We ran hybrid DFT (HSE06) on VTlF₈ (Amm2, #38) (cell parameters taken from TlNbF₈) and found that its photon energy at which the absorption coefficient reaches 10 μm⁻¹ is 4.815 eV, its reflectance (589 nm) is 6.556 %, its n(589 nm) is 1.688, its k (589 nm) is 0.000, its n(193 nm) is 1.836 and its k (193 nm) is 1.003.
When CuPt₅P (P4/mmm, #123) (ε_[100] = -1.2%, uniaxial) is calculated with DFT (r2SCAN), the computed band gap is 0.00 eV.